P21/c ZrO2 with 6.25% of the cations replaced by Nd, charge-balanced by O vacancies at 1.56% site concentration, Zr30Nd2O63 SQS supercell, one configuration, matched to the polar phase's (001) plane at 0% biaxial strain, own lowest-energy orientation
functional: r²SCAN+rVV10
mean Bader charge of Nd: 2.19 e
mean Bader charge of Zr: 2.68 e
mean Bader charge of O: -1.34 e